Calculated properties

Q: What does LDA on r2SCAN+rVV10 geometries give for a 180° domain wall on the (010) plane of Pca2_1 Hf₀.₅Zr₀.₅O₂ (with the tetragonal pattern kept and the polar layers in register, cations ordered in planes that alternate along c) (remark: not checked against measurements)?
A: The γDW is 397.3 mJ/m² and the rigid-wall hopping barrier for one step, O staying in its cation tetrahedron is 23.6 mJ/m².

Q: What does DFT (r2SCAN) give for a 180° domain wall on the (010) plane of Pca2_1 ZrO₂ (tetragonal displacement pattern conserved, zero shift between polar layers, (εa, εb) = (-3%, 0%) perpendicular to P) (remark: not checked against measurements; the wall didn't survive in r2SCAN+rVV10)?
A: The γDW is 252.4 mJ/m² and the rigid-wall hopping barrier for one step, O staying in its cation tetrahedron is 22.8 mJ/m².

Task: estimate the LDA on r2SCAN+rVV10 geometries result for the head-to-tail 90° domain wall on (011) in polar orthorhombic (Pca21) HfO2 (a twin that exchanges b and c, by the operation (a,c,-b)) (remark: not checked against measurements).
Answer: γDW 617 mJ/m² and rigid-wall hopping barrier for one step, O staying in its cation tetrahedron 136.2 mJ/m²